We ran optB88-vdW on the (100) surface of LaPtPdAl2 (space group P4/nmm) (8.7 Å film) and found that its density of states within about 0.2 eV of the Fermi level is 0.715 states/eV per atom.